First-principles data

According to r²SCAN+U, V2SiO5 (space group Fddd) has a number of 3d electrons per vanadium atom in filled states of 3.1, a centre of gravity of the occupied V 3d states with respect to the top of the valence band of -2.43 eV, a number of 3p electrons per silicon atom in filled states of 0.9, a centre of gravity of the occupied Si 3p states with respect to the top of the valence band of -6.26 eV, a number of 2p electrons per oxygen atom in filled states of 5.1 and a centre of gravity of the occupied O 2p states with respect to the top of the valence band of -4.59 eV. At the DFT-r2SCAN level, ZrSnSi₂O₇ (space group C2) shows a number of 4d electrons per zirconium atom in filled states of 1.7, a centre of gravity of the occupied Zr 4d states with respect to the top of the valence band of -4.93 eV, a number of 5s electrons per tin atom in filled states of 1.8, a centre of gravity of the occupied Sn 5s states with respect to the top of the valence band of -3.44 eV, a number of 5p electrons per tin atom in filled states of 0.9 and a centre of gravity of the occupied Sn 5p states with respect to the top of the valence band of -4.43 eV. At the DFT-r2SCAN level, CaMn₄S₈ (space group R3̄m) shows a number of 3d electrons per manganese atom in filled states of 5.2, a Mn 3d-band center vs. EF (occupied states) of -3.68 eV, a number of 3p electrons per sulfur atom in filled states of 4.7 and a S 3p-band center vs. EF (occupied states) of -3.38 eV. According to r²SCAN+U, La4Co3O10 (space group P21/c) has a number of 5d electrons per lanthanum atom in filled states of 1.2, a La 5d-band center vs. EF (occupied states) of -3.71 eV, a number of 4f electrons per lanthanum atom in filled states of 0.2, a La 4f-band center vs. EF (occupied states) of -2.80 eV, a number of 3d electrons per cobalt atom in filled states of 7.1 and a Co 3d-band center vs. EF (occupied states) of -3.51 eV.